Ag3Ni2La (space group P6/mmm) by DFT (r2SCAN) => field gradient Vzz (La) 9.40 ×10²¹ V/m², field gradient's asymmetry (La) 0.00, quadrupole coupling size (La) 46.8 MHz, highest NQR line (La) 10.0 MHz, field gradient Vzz (Ni) -1.11 ×10²¹ V/m², field gradient's asymmetry (Ni) 0.00
type-II clathrate Na2RbGe17 by DFT (r2SCAN) => field gradient Vzz (Rb) 0.00 ×10²¹ V/m², field gradient Vzz (Na) -0.04 ×10²¹ V/m², field gradient's asymmetry (Na) 0.00, quadrupole coupling size (Na) 0.101 MHz, highest NQR line (Na) 0.051 MHz
eta-Ti3N2 (space group R-3m) by DFT (r2SCAN) => field gradient Vzz (N) 0.01 ×10²¹ V/m²
NbO-type tungsten mononitride by DFT (r2SCAN) => field gradient Vzz (W) 2.41 ×10²¹ V/m², field gradient's asymmetry (W) 0.00, field gradient Vzz (N) 0.30 ×10²¹ V/m², field gradient's asymmetry (N) 0.00, quadrupole coupling size (N) 0.147 MHz, highest NQR line (N) 0.111 MHz
Mn2Tl3Br8 (space group C2/m) by r2SCAN+U+rVV10 => field gradient Vzz (Mn) 1.52 ×10²¹ V/m², field gradient's asymmetry (Mn) 0.98, quadrupole coupling size (Mn) 12.1 MHz, highest NQR line (Mn) 3.21 MHz
SnCrCdS4 (space group Imma) by DFT (r2SCAN) => field gradient Vzz (Sn) -3.30 ×10²¹ V/m², field gradient's asymmetry (Sn) 0.53
NpPtKS3 (space group Cmcm) by DFT (r2SCAN) => field gradient Vzz (K) 0.78 ×10²¹ V/m², field gradient's asymmetry (K) 0.21, quadrupole coupling size (K) 1.14 MHz, highest NQR line (K) 0.574 MHz
CrCoO4H2 (space group P-3m1) by r2SCAN+U => field gradient Vzz (Co) -0.94 ×10²¹ V/m², field gradient's asymmetry (Co) 0.22, quadrupole coupling size (Co) 9.53 MHz, highest NQR line (Co) 2.03 MHz, field gradient Vzz (Cr) 0.76 ×10²¹ V/m², field gradient's asymmetry (Cr) 0.47